First-principles data

ThCo2Si2 (space group I4/mmm, #139) by r2SCAN => formation energy from the elements -0.74 eV atom⁻¹
Cu2AgIn3 (space group P6/mmm, #191) by r2SCAN => formation energy from the elements -0.02 eV atom⁻¹
FeIn2Se3S (space group R3m) by r2SCAN+rVV10 => formation energy from the elements -0.57 eV atom⁻¹
MgAu2S2 (space group P-1, #2) by r2SCAN+rVV10 => formation energy from the elements -0.67 eV atom⁻¹
NbFeB2 (space group Pnma, #62) by r2SCAN => formation energy from the elements -0.43 eV atom⁻¹
YNb3O6 (space group R32, #155) by r2SCAN => formation energy from the elements -2.99 eV atom⁻¹
NaGaCr2O4 (space group R3m) by r2SCAN+U => formation energy from the elements -2.05 eV atom⁻¹
ZnMn3S4 (space group Pmn2_1, #31) by r2SCAN => formation energy from the elements -1.07 eV atom⁻¹
CoPtGa2O6 (space group R-3m, #166) by r2SCAN+U => formation energy from the elements -1.53 eV atom⁻¹
TaCo2As3 (space group Pmn2_1, #31) by r2SCAN+rVV10 => formation energy from the elements -0.35 eV atom⁻¹
Ti5Te6 (space group R-3, #148) by r2SCAN+rVV10 => formation energy from the elements -0.84 eV atom⁻¹
MnTa5N3 (space group Cm) by r2SCAN => formation energy from the elements -0.89 eV atom⁻¹
V2Mn3Ge (space group Cmmm, #65) by r2SCAN => formation energy from the elements -0.26 eV atom⁻¹
AgMnSbO4F2 (space group P-1, #2) by r2SCAN+U+rVV10 => formation energy from the elements -1.70 eV atom⁻¹
RuIrO5 (space group C2221) by r2SCAN+rVV10 => formation energy from the elements -0.95 eV atom⁻¹
AuGe2BO6 (space group C2, #5) by r2SCAN => formation energy from the elements -1.62 eV atom⁻¹